Simulation summary

The S_{O}–Ca_{Hf} center in monoclinic hafnia in P21/c (charge -1, spin 1/2, on the O site with 3 Hf at a mean 2.08 Å, about C1 symmetry, nucleus: Hf with 6 O at 2.03 to 2.20 Å and 1 S at 2.47 Å, 2.47 Å from the atom with the most spin) was studied in PBEsol on HSE06 geometries (remark: this charge is never the stable one; the isotropic part lacks core polarization), where its A_iso(¹⁷⁷Hf) equals -10.7 MHz and its ¹⁷⁷Hf dipolar HFC A_dip (A∥ = A_iso + 2A_dip) equals -0.52 MHz.
The Sr_{Hf}–N_{O} center in HZO (HfZrO4) in Pc (polar orthorhombic phase, Hf and Zr in alternate (001) planes, charge 0, spin 1/2, on the O site with 2 Hf and 1 Zr at a mean 2.11 Å, about C1 symmetry, nucleus: Hf with 7 O at 2.03 to 2.37 Å, 3.0 Å from the atom with the most spin) was studied in r²SCAN on HSE06 geometries (remark: the isotropic part lacks core polarization), where its A_iso(¹⁷⁷Hf) equals 10.8 MHz and its ¹⁷⁷Hf dipolar HFC A_dip (A∥ = A_iso + 2A_dip) equals 1.60 MHz.